Computed values

According to r2SCAN+rVV10, AlN with 8.33% cation-site B doping in the layered-hexagonal (h-BN-type) phase, layers held planar (clamped to the wurtzite phase's (0001) plane at 0% biaxial strain, one quasi-random Al44B4N48 cell) has a mean net Bader charge of Al of 2.52 e, a mean net Bader charge of B of 2.31 e and a mean net Bader charge of N of -2.50 e.
At the r2SCAN+rVV10 level, (In, Gd)-codoped w-AlN with In on 4.17% and Gd on 4.17% of cation sites (stress-free, one quasi-random Al44In2Gd2N48 cell) shows a mean net Bader charge of Al of 2.50 e, a mean net Bader charge of In of 1.54 e, a mean net Bader charge of Gd of 1.87 e and a mean net Bader charge of N of -2.43 e.
At the r2SCAN+rVV10 level, ZrO2 in the tetragonal P42/nmc structure with Al replacing 6.25% of the cations, charge-balanced by vacancies on 1.56% of the O sites (clamped to the polar phase's (111) plane at +1% biaxial strain, in its own lowest orientation, one quasi-random Zr30Al2O63 cell) shows a mean net Bader charge of Al of 2.58 e, a mean net Bader charge of Zr of 2.69 e and a mean net Bader charge of O of -1.36 e.
According to r2SCAN+rVV10, sphalerite-structure Al0.83Sc0.17N:La (2.08 at.% of cations) (stress-free, one quasi-random Al39Sc8LaN48 cell) has a mean net Bader charge of Al of 2.49 e, a mean net Bader charge of Sc of 1.86 e, a mean net Bader charge of La of 1.76 e and a mean net Bader charge of N of -2.37 e.
According to r2SCAN+rVV10, tetragonal (P42/nmc) HfO2 with Al on 6.25% of the cation sites and compensating vacancies on 1.56% of the O sites, with the dopants filling adjacent cation planes in turn, normal to the polar phase's c axis (stress-free, Hf30Al2O63 cell) (remark: the tetragonal cell is distorted, and is tetragonal only on average) has a mean net Bader charge of Al of 2.58 e, a mean net Bader charge of Hf of 2.73 e and a mean net Bader charge of O of -1.38 e.
According to r2SCAN+rVV10, (Al, Sc)-codoped HfO2 in the antipolar Pbca structure (3.12% and 3.12% cation substitution, respectively, with compensating vacancies at 1.56% of O sites) (stress-free, one quasi-random Hf30AlScO63 cell) has a mean net Bader charge of Al of 2.60 e, a mean net Bader charge of Hf of 2.73 e, a mean net Bader charge of Sc of 2.14 e and a mean net Bader charge of O of -1.37 e.
According to r2SCAN+rVV10, wurtzite Al0.75Sc0.25N with B on 8.33% of the cation sites ((0001) film at +3% biaxial strain, one quasi-random Al32Sc12B4N48 cell) has a mean net Bader charge of Al of 2.49 e, a mean net Bader charge of B of 2.24 e, a mean net Bader charge of Sc of 1.90 e and a mean net Bader charge of N of -2.32 e.
According to r2SCAN+rVV10, Zn/Ta co-doped rocksalt AlN with 8.33% Zn and 4.17% Ta on the cation sites (stress-free, one quasi-random Al42Zn4Ta2N48 cell) has a mean net Bader charge of Al of 2.54 e, a mean net Bader charge of Ta of 2.67 e, a mean net Bader charge of Zn of 1.21 e and a mean net Bader charge of N of -2.44 e.
According to r2SCAN+rVV10, (Ca, Ti)-codoped w-AlN with Ca on 8.33% and Ti on 8.33% of cation sites ((0001) film at -3% biaxial strain, one quasi-random Al40Ca4Ti4N48 cell) has a mean net Bader charge of Al of 2.50 e, a mean net Bader charge of Ca of 1.41 e, a mean net Bader charge of Ti of 2.04 e and a mean net Bader charge of N of -2.37 e.
According to r2SCAN+rVV10, wurtzite Al0.67Sc0.33N with Mg on 18.8% of the cation sites and compensating vacancies on 6.25% of the N sites (stress-free, one quasi-random Al23Sc16Mg9N45 cell) has a mean net Bader charge of Al of 2.48 e, a mean net Bader charge of Sc of 1.88 e, a mean net Bader charge of Mg of 1.68 e and a mean net Bader charge of N of -2.27 e.
According to r2SCAN+rVV10, zinc blende AlN with Sc on 58.3% of the cation sites (stress-free, one quasi-random Sc28Al20N48 cell) has a mean net Bader charge of Al of 2.48 e, a mean net Bader charge of Sc of 1.86 e and a mean net Bader charge of N of -2.12 e.
At the r2SCAN+rVV10 level, B3-type AlN:Si with cation-site occupancies of 12.5% Si and 4.17% compensating vacancies (stress-free, one quasi-random Al40Si6N48 cell) shows a mean net Bader charge of Al of 2.49 e, a mean net Bader charge of Si of 3.15 e and a mean net Bader charge of N of -2.47 e.
According to r2SCAN+rVV10, AlN with 4.17% cation-site Dy doping in the layered-hexagonal (h-BN-type) phase, layers held planar (stress-free, one quasi-random Al46Dy2N48 cell) has a mean net Bader charge of Al of 2.52 e, a mean net Bader charge of Dy of 1.85 e and a mean net Bader charge of N of -2.50 e.
At the r2SCAN+rVV10 level, rock salt AlN with Si on 6.25% of the cation sites and compensating vacancies on 2.08% of the cation sites (stress-free, one quasi-random Al44Si3N48 cell) shows a mean net Bader charge of Al of 2.55 e, a mean net Bader charge of Si of 3.16 e and a mean net Bader charge of N of -2.53 e.
According to r2SCAN+rVV10, wurtzite AlN containing 33.3 at.% gadolinium relative to total cations ((0001) film at +1% biaxial strain, one quasi-random Al32Gd16N48 cell) has a mean net Bader charge of Al of 2.48 e, a mean net Bader charge of Gd of 1.86 e and a mean net Bader charge of N of -2.27 e.
According to r2SCAN+rVV10, wurtzite AlN with La on 16.7% of the cation sites ((0001) film at -3% biaxial strain, one quasi-random Al40La8N48 cell) has a mean net Bader charge of Al of 2.49 e, a mean net Bader charge of La of 1.79 e and a mean net Bader charge of N of -2.37 e.
At the r2SCAN+rVV10 level, wurtzite AlN with Y on 8.33% of the cation sites, with the dopants confined to every second basal plane (stress-free, Al44Y4N48 cell) shows a mean net Bader charge of Al of 2.50 e, a mean net Bader charge of Y of 1.97 e and a mean net Bader charge of N of -2.45 e.
According to r2SCAN+rVV10, (Zn, Ti)-codoped w-Al0.67Sc0.33N with Zn on 8.33% and Ti on 8.33% of cation sites (stress-free, one quasi-random Al24Sc16Ti4Zn4N48 cell) has a mean net Bader charge of Al of 2.49 e, a mean net Bader charge of Sc of 1.88 e, a mean net Bader charge of Ti of 2.03 e, a mean net Bader charge of Zn of 1.09 e and a mean net Bader charge of N of -2.13 e.
According to r2SCAN+rVV10, Al-V co-doped m-HfO2 (P21/c), 3.12 cat% Al and 3.12 cat% V (stress-free, one quasi-random Hf30AlVO64 cell) has a mean net Bader charge of Al of 2.60 e, a mean net Bader charge of Hf of 2.72 e, a mean net Bader charge of V of 2.36 e and a mean net Bader charge of O of -1.35 e.
According to r2SCAN+rVV10, wurtzite AlN with Nd on 8.33% of the cation sites (stress-free, one quasi-random Al44Nd4N48 cell) has a mean net Bader charge of Al of 2.49 e, a mean net Bader charge of Nd of 1.85 e and a mean net Bader charge of N of -2.44 e.
At the r2SCAN+rVV10 level, the non-polar Pbcn phase of Hf0.5Zr0.5O2 with 3.12% of the cations replaced by Al and 3.12% by Ta (stress-free, one quasi-random Hf15Zr15AlTaO64 cell) shows a mean net Bader charge of Al of 2.60 e, a mean net Bader charge of Hf of 2.73 e, a mean net Bader charge of Zr of 2.70 e, a mean net Bader charge of Ta of 3.06 e and a mean net Bader charge of O of -1.36 e.
According to r2SCAN+rVV10, wurtzite AlN with Mg on 6.25% of the cation sites and compensating vacancies on 2.08% of the N sites (stress-free, one quasi-random Al45Mg3N47 cell) has a mean net Bader charge of Al of 2.50 e, a mean net Bader charge of Mg of 1.68 e and a mean net Bader charge of N of -2.50 e.
At the r2SCAN+rVV10 level, zirconium-doped wurtzite Al0.75Sc0.25N (6.25% of the cation sites) with 2.08% compensating cation vacancies ((0001) film at -2% biaxial strain, one quasi-random Al32Sc12Zr3N48 cell) shows a mean net Bader charge of Al of 2.50 e, a mean net Bader charge of Sc of 1.88 e, a mean net Bader charge of Zr of 2.31 e and a mean net Bader charge of N of -2.28 e.
At the r2SCAN+rVV10 level, aluminum- and gallium-doped Pca2_1 ZrO2 with the two dopants on 6.25% and 6.25% of the cation sites respectively and 3.12% of the O sites vacant for charge compensation (stress-free, one quasi-random Zr28Al2Ga2O62 cell) (remark: the polar phase is strongly distorted) shows a mean net Bader charge of Al of 2.59 e, a mean net Bader charge of Zr of 2.68 e, a mean net Bader charge of Ga of 2.00 e and a mean net Bader charge of O of -1.36 e.
At the r2SCAN+rVV10 level, zirconium-doped wurtzite AlN (6.25% of the cation sites) with 2.08% compensating cation vacancies ((0001) film at -3% biaxial strain, one quasi-random Al44Zr3N48 cell) shows a mean net Bader charge of Al of 2.50 e, a mean net Bader charge of Zr of 2.28 e and a mean net Bader charge of N of -2.44 e.
According to r2SCAN+rVV10, cation-deficient wurtzite Al0.83Sc0.17N with 2.08% of cation sites vacant to compensate O on 6.25% of anion sites (stress-free, one quasi-random Al39Sc8N45O3 cell) has a mean net Bader charge of Al of 2.50 e, a mean net Bader charge of Sc of 1.90 e, a mean net Bader charge of N of -2.39 e and a mean net Bader charge of O of -1.68 e.
At the r2SCAN+rVV10 level, polar orthorhombic Hf0.5Zr0.5O2 (space group 29) with cation-site Al at 6.25% and compensating O vacancies on 1.56% of the O sublattice (clamped to the polar phase's (111) plane at +1% biaxial strain, in its own lowest orientation, one quasi-random Hf15Zr15Al2O63 cell) shows a mean net Bader charge of Al of 2.59 e, a mean net Bader charge of Hf of 2.73 e, a mean net Bader charge of Zr of 2.69 e and a mean net Bader charge of O of -1.37 e.
According to r2SCAN+rVV10, cation-deficient wurtzite Al0.75Sc0.25N with 2.08% of cation sites vacant to compensate O on 6.25% of anion sites (stress-free, one quasi-random Al35Sc12N45O3 cell) has a mean net Bader charge of Al of 2.50 e, a mean net Bader charge of Sc of 1.90 e, a mean net Bader charge of N of -2.34 e and a mean net Bader charge of O of -1.59 e.
At the r2SCAN+rVV10 level, Al0.67Sc0.33N with 8.33% cation-site Ga doping in the layered-hexagonal (h-BN-type) phase, layers held planar (clamped to the wurtzite phase's (0001) plane at +3% biaxial strain, one quasi-random Al28Sc16Ga4N48 cell) shows a mean net Bader charge of Al of 2.51 e, a mean net Bader charge of Sc of 1.87 e, a mean net Bader charge of Ga of 1.68 e and a mean net Bader charge of N of -2.23 e.
At the r2SCAN+rVV10 level, aluminum- and germanium-doped Pca2_1 ZrO2 with the two dopants on 12.5% and 6.25% of the cation sites respectively and 3.12% of the O sites vacant for charge compensation (stress-free, one quasi-random Zr26Al4Ge2O62 cell) (remark: the polar phase is strongly distorted) shows a mean net Bader charge of Al of 2.59 e, a mean net Bader charge of Zr of 2.68 e, a mean net Bader charge of Ge of 2.52 e and a mean net Bader charge of O of -1.37 e.
According to r2SCAN+rVV10, wurtzite AlN with Zn on 16.7% of the cation sites and Ti on 16.7% of the cation sites ((0001) film at +2% biaxial strain, one quasi-random Al32Zn8Ti8N48 cell) has a mean net Bader charge of Al of 2.50 e, a mean net Bader charge of Zn of 1.11 e, a mean net Bader charge of Ti of 2.05 e and a mean net Bader charge of N of -2.19 e.
According to r2SCAN+rVV10, layered hexagonal (held flat) AlN with Gd on 16.7% of the cation sites (clamped to the wurtzite phase's (0001) plane at 0% biaxial strain, one quasi-random Al40Gd8N48 cell) has a mean net Bader charge of Al of 2.50 e, a mean net Bader charge of Gd of 1.85 e and a mean net Bader charge of N of -2.40 e.